DFT results

Ga2CO (P-4m2, no. 115) by PBE0-1/3 => computed E_gap 3.02 eV